Simulation summary

crystal, symmetry, method, V/N [Å³ per atom]
In7As2Sb5, "R3m, rhombohedral", GGA-PBEsol, 32.8